Simulation summary

Calculations on near-interfacial O_i defect in an a-SiO2/a-InGaZnO4 stack (d = 5.1 Å from interface 1 into the a-InGaZnO4, bonded to 1 O (charge +2), bonded to 1 Ga, 1 In and 1 Zn (charge 0)) with DFT (r2SCAN) (remark: one site in one model; shallow levels aren't counted; includes a wider rearrangement of the stack; the defect moves or rebonds away from this site; its depth differs with its charge) yield a stable charge with the Fermi level at the VBM of amorphous InGaZnO4 of 2 e and a stable charge with the Fermi level at the CBM of amorphous InGaZnO4 of 0.00 e. Calculations on N_O near the a-Al2O3/a-InGaZnO4 interface (z = 6.6 Å into a-InGaZnO4 (z = 0 at interface 2), bonding neighbors: 2 Ga, 1 In, 1 Zn) with hybrid DFT (HSE06) (remark: one site in one model; shallow levels aren't counted; includes a wider rearrangement of the stack; a more oxidized form may be more stable) yield a stable charge with the Fermi level at the VBM of amorphous InGaZnO4 of 5 e and a stable charge with the Fermi level at the CBM of amorphous InGaZnO4 of -1 e. With TASK, we obtain for C_O near the a-HfO2/a-InGaZnO4 interface (z = 0.9 Å into amorphous InGaZnO4, with z = 0 at interface 1) (remark: one site in one model; shallow levels aren't counted; includes a wider rearrangement of the stack; its depth differs with its charge) a stable charge with the Fermi level at the VBM of amorphous InGaZnO4 of 6 e and a stable charge with the Fermi level at the CBM of amorphous InGaZnO4 of 4 e.